DFT results

With hybrid DFT (HSE06), we obtain for manganese at the gallium position neighboring a lithium interstitial defect in α-GaN (charge 0, spin 5/2, about Cs symmetry, nucleus: N with 1 Li at 1.94 Å, 3 Ga at 1.94 to 1.95 Å and 1 Mn at 2.15 Å, 2.15 Å from the atom with the most spin) a nitrogen-14 hyperfine interaction tensor eigenvalue closest to zero of 2.16 MHz, an intermediate-magnitude principal value of the ¹⁴N hyperfine tensor of 2.26 MHz, a ¹⁴N hyperfine A-tensor eigenvalue with the largest absolute value of 3.38 MHz and a core-polarization contribution to the ¹⁴N isotropic hyperfine coupling constant of -0.27 MHz.

With hybrid DFT (HSE06), we obtain for technetium at the aluminum position in wurtzite AlN (charge +2, spin 1, about C3v symmetry, nucleus: N with 1 Tc at 1.89 Å and 3 Al at 1.95 to 1.97 Å, 1.89 Å from the atom with the most spin, mean of 3 alike) a nitrogen-14 hyperfine interaction tensor eigenvalue closest to zero of -0.83 MHz, an intermediate-magnitude principal value of the ¹⁴N hyperfine tensor of 2.16 MHz, a ¹⁴N hyperfine A-tensor eigenvalue with the largest absolute value of -4.55 MHz and a core-polarization contribution to the ¹⁴N isotropic hyperfine coupling constant of -1.76 MHz.